With GGA-PBEsol, we obtain for scandium indium gallium sulfide (Sc6InGa2S3) [C2/m, No. 12] a longitudinal acoustic velocity (polycrystalline average) of 5.758 km/s, a polycrystalline transverse sound velocity of 3.221 km/s and a Debye temperature from elastic constants of 399.1 K.

With HSE06, we obtain for CdZn4O5 [R3m] (+2% biaxial strain in the (0001) plane) a calculated E_g of 1.8 eV.

With r²SCAN, we obtain for PtAu2 intermetallic [P-3m1, No. 164] a density of states within about 0.2 eV of the Fermi energy of 0.391 states/eV per atom, an average electron speed at the Fermi level of 8.533 10⁵ m/s, an intraband plasma frequency ω_p (isotropic average) of 7.037 eV, a free-carrier plasma energy in the ab plane of 7.173 eV, an intraband plasma energy for polarisation parallel to the c axis of 6.756 eV and a bulk resistivity × MFP, directional mean of 9.098 10⁻¹⁶ Ω m².

Calculations on lithium yttrium lutetium arsenide (Li6YLuAs4) [C2/m, No. 12] (biaxial ε_∥ = +1%, (100) plane) with DD-RSH-CAM+SOC yield a calculated E_g of 0.6 eV.

Calculations on magnesium silicide (MgSi2) [R-3m, No. 166] with vdW-DF2 yield an enthalpy of formation of 0.1 eV/atom.

With GGA-PBEsol, we obtain for Sc3CoNiZn [I4/mmm] a volume per atom of 16 Å^3/atom.

With GGA-PBEsol, we obtain for ordered LaCl1.5I1.5 [P-6, No. 174] a Debye temperature from elastic constants of 190.9 K.

In the lab, MgTe (phase not stated) at ambient pressure shows a band gap of 3.49 eV. With GW (G0W0@r²SCAN), we obtain for magnesium telluride [P42/mnm, No. 136] (under 1.5 GPa) a calculated E_g of 4.2 eV.